Cu2ZrBr6 (R-3) by r²SCAN+D4 -> electron mass in the lightest direction 1.39 mₑ, electron mass in the heaviest direction 24.73 mₑ, density-of-states mass of the electrons 6.43 mₑ, electrons' distance to the next band at their edge 0.26 eV, electrons' least distance to the next band, among the states near their edge 0.12 eV, hole mass in the lightest direction 1.69 mₑ
chalcopyrite silver aluminium diselenide by r²SCAN -> electron mass in the lightest direction 0.17 mₑ, electron mass in the heaviest direction 0.18 mₑ, density-of-states mass of the electrons 0.17 mₑ, electrons' distance to the next band at their edge 1.11 eV, electrons' least distance to the next band, among the states near their edge 1.04 eV, hole mass in the lightest direction 0.99 mₑ
YInTeO6 (P321) by r²SCAN -> electron mass in the lightest direction 0.40 mₑ, electron mass in the heaviest direction 0.44 mₑ, density-of-states mass of the electrons 0.40 mₑ, electrons' distance to the next band at their edge 1.44 eV, electrons' least distance to the next band, among the states near their edge 1.31 eV, distance from the electrons' edge to the other spin's 0.00 eV
Y2Th3MoO12 (P4/nbm) by r²SCAN -> electron mass in the lightest direction 8.09 mₑ, density-of-states mass of the electrons 8.82 mₑ, electrons' distance to the next band at their edge 0.10 eV, electrons' least distance to the next band, among the states near their edge 0.00 eV, distance from the electrons' edge to the other spin's 0.00 eV, hole mass in the lightest direction 1.19 mₑ
ordered Mg0.5Zn0.5O (I4_1/amd) by PBE -> electron mass in the lightest direction 0.271 mₑ, electron mass in the heaviest direction 0.272 mₑ, density-of-states mass of the electrons 0.266 mₑ, electrons' distance to the next band at their edge 3.25 eV, hole mass in the lightest direction 0.652 mₑ, density-of-states mass of the holes 5.267 mₑ
Si3AsP2Cl3 (P31m) by r²SCAN -> electron mass in the lightest direction 0.23 mₑ, electron mass in the heaviest direction 4.92 mₑ, density-of-states mass of the electrons 2.69 mₑ, electrons' distance to the next band at their edge 0.99 eV, electrons' least distance to the next band, among the states near their edge 0.53 eV, hole mass in the lightest direction 0.59 mₑ
ZrBrCl (C2/m) by r²SCAN -> electron mass in the lightest direction 0.35 mₑ, density-of-states mass of the electrons 7.63 mₑ, electrons' distance to the next band at their edge 1.02 eV, electrons' least distance to the next band, among the states near their edge 0.53 eV, hole mass in the lightest direction 1.02 mₑ, hole mass in the heaviest direction 1.69 mₑ
K3Cu3P2 (R-3m) by r²SCAN -> electron mass in the lightest direction 0.38 mₑ, electron mass in the heaviest direction 0.71 mₑ, density-of-states mass of the electrons 1.17 mₑ, electrons' distance to the next band at their edge 1.36 eV, electrons' least distance to the next band, among the states near their edge 1.20 eV, hole mass in the lightest direction 0.99 mₑ